DFT results

At the PBEsol level, Sr2Pd in I4/mmm, No. 139 shows a min. optical phonon freq. at Γ (imag. as negative) of 54.81 cm-1, a ρab (phonon-limited, 300 K) of 25.63 μΩ·cm, a phonon-induced electrical resistivity in the c direction at room temperature of 14.59 μΩ·cm, a λ of 0.196 and an electronic MFP λe (T = 300 K) of 16.70 nm.

At the r2SCAN level, Cr6S in P-31m, No. 162 (remark: doubtful) shows a min. optical phonon freq. at Γ (imag. as negative) of -53.68 cm-1.

According to PET-OMat-S (machine-learned potential), Ta3W6NbNi2 in Immm, No. 71 (on the lattice of Ta3W6NbMo2) has a min. optical phonon freq. at Γ (imag. as negative) of 87.94 cm-1.

At the r2SCAN+D3(BJ) level, InSbSSe2 in P3m1, No. 156 shows a min. optical phonon freq. at Γ (imag. as negative) of 41.34 cm-1.

At the PET-OMat-S (machine-learned potential) level, GaIn3As2BiSb in Cm, No. 8 shows a min. optical phonon freq. at Γ (imag. as negative) of 25.89 cm-1.

At the PBEsol level, Cu3Au-type Ni3Mn (on the lattice of Ni3Pd) shows a min. optical phonon freq. at Γ (imag. as negative) of 194.9 cm-1.

At the PET-MAD-S 1.6 (machine-learned potential) level, In3GaN3Sb in Pm, No. 6 shows a min. optical phonon freq. at Γ (imag. as negative) of 61.47 cm-1.

At the r2SCAN level, Hg2Zn3S2Te3 in R3m, No. 160 (+3% shear strain between [1-100] and [11-20]) shows a min. optical phonon freq. at Γ (imag. as negative) of 17.13 cm-1.

According to HSE06, FeIr2Mg3 in P4/mmm, No. 123 (remark: not the ground state) has a min. optical phonon freq. at Γ (imag. as negative) of 83.66 cm-1.

According to PET-OMat-S (machine-learned potential), Ag3Sb in Pmmn, No. 59 has a min. optical phonon freq. at Γ (imag. as negative) of 32.04 cm-1.

At the SevenNet-l3i5 (machine-learned potential) level, Co2Sn3 in P-3m1, No. 164 (on the lattice of Co2In3) shows a min. optical phonon freq. at Γ (imag. as negative) of 54.07 cm-1.

Experimentally, GaP (F-43m) at ambient pressure has an electronic permittivity of 9.07 and a refractive index of 3.3 (at 1-2 THz). According to PBEsol, wurtzite GaP in P63mc (at 0.5 GPa) has a min. optical phonon freq. at Γ (imag. as negative) of 72.90 cm-1, an orientationally averaged electronic relative permittivity εr,∞ of 10.34 and a mean long-wavelength refractive index of 3.215.

At the GFN1-xTB (tight binding) level, Ga2Al2As3Sb in C2, No. 5 shows a min. optical phonon freq. at Γ (imag. as negative) of 41.77 cm-1.

According to MACE-MPA-0 (machine-learned potential), Nb4Cu3 in P6/mmm, No. 191 has a min. optical phonon freq. at Γ (imag. as negative) of 85.80 cm-1.

According to PBEsol, Ag2HgSnS3Se in Cm (+2% uniaxial strain along [010]) has a min. optical phonon freq. at Γ (imag. as negative) of 22.45 cm-1.

According to MACE-MPA-0+D3(BJ) (machine-learned potential), CdZn4S2Te3 in R3m (-1.6% biaxial strain in the (10-10) plane) has a min. optical phonon freq. at Γ (imag. as negative) of 22.46 cm-1.

At the HSE06 level, NaLi3B2F10 in C2/m (+1% biaxial strain in the (001) plane, other dimensions held) shows a min. optical phonon freq. at Γ (imag. as negative) of -94.94 cm-1.

According to SOGGA11, CsIrSe2 in P6_3/mmc, No. 194 has a min. optical phonon freq. at Γ (imag. as negative) of 24.58 cm-1.

According to PBEsol, wolframite-type InVO4 in P2/c (at 3 GPa) has a min. optical phonon freq. at Γ (imag. as negative) of 80.26 cm-1, an orientationally averaged electronic relative permittivity εr,∞ of 6.902 and a mean long-wavelength refractive index of 2.627.

At the Stillinger-Weber (force field) level, Hg3ZnS2Te2 in Pmm2, No. 25 (-1.2% biaxial strain in the (001) plane) shows a min. optical phonon freq. at Γ (imag. as negative) of 39.85 cm-1.

At the PBEsol level, TiZnAl in Immm, No. 71 shows a min. optical phonon freq. at Γ (imag. as negative) of 94.30 cm-1, a λ of 0.178 and an electronic MFP λe (T = 300 K) of 10.18 nm.

According to PBEsol, BeAg2SnSe4 in I-4, No. 82 has a min. optical phonon freq. at Γ (imag. as negative) of 26.76 cm-1, an average κL at room temperature of 1.168 W/(m K), a lattice thermal conductivity in the c direction at room temperature of 0.971 W/(m K) and a mean κ_lat of the monoisotopic crystal at room temperature of 1.172 W/(m K).

At the LDA level, RbCa2Cl5 in Immm, No. 71 (+1.2% shear strain between [010] and [100]) shows a min. optical phonon freq. at Γ (imag. as negative) of 53.76 cm-1.

In the lab, BeO (P63mc) at ambient pressure shows a thermal conductivity of 250 W/(m K) (substrate). In the lab, BeO (alpha, P63mc) at ambient pressure shows a thermal conductivity of 2.72 W/(cm K) (300 K). In the lab, BeO (bromellite, P63mc) at ambient pressure shows a thermal conductivity of 370 W/(m K) (in the basal plane). At the PBEsol level, wurtzite BeO (at 4 GPa) shows a min. optical phonon freq. at Γ (imag. as negative) of 324.1 cm-1, an average κL at room temperature of 405.6 W/(m K), a κ_lat ⊥ c at room temperature of 406.1 W/(m K), a lattice thermal conductivity in the c direction at room temperature of 404.5 W/(m K) and a mean κ_lat of the monoisotopic crystal at room temperature of 414.1 W/(m K).

At the PBEsol level, Zn3V2O8 in P-1 (at 10 GPa) (remark: doubtful: the cell isn't fully relaxed) shows a min. optical phonon freq. at Γ (imag. as negative) of -73.85 cm-1.

According to PBEsol, ScTaN2O in Ima2, No. 46 has a min. optical phonon freq. at Γ (imag. as negative) of 46.06 cm-1.

According to HSE06, WRu5 in P-62m, No. 189 has a min. optical phonon freq. at Γ (imag. as negative) of 137.2 cm-1.

At the optB88-vdW level, YZrAs2 in R-3m (on the lattice of YZrP2) shows a min. optical phonon freq. at Γ (imag. as negative) of 157.8 cm-1.

According to MACE-MPA-0 (machine-learned potential), Cd4S2SeTe in Cm, No. 8 has a min. optical phonon freq. at Γ (imag. as negative) of 34.36 cm-1.

According to PET-OMat-S (machine-learned potential), TaCoSi in F-43m, No. 216 has a min. optical phonon freq. at Γ (imag. as negative) of 254.3 cm-1, an average κL at room temperature of 24.31 W/(m K) and a mean κ_lat of the monoisotopic crystal at room temperature of 24.38 W/(m K).

At the PBEsol level, Re3N in P-6m2 shows a min. optical phonon freq. at Γ (imag. as negative) of 125.7 cm-1.

At the PET-OMAD-S (machine-learned potential) level, W2B in I4/mcm (+4.5% uniaxial strain along [100]) shows a min. optical phonon freq. at Γ (imag. as negative) of 16.82 cm-1.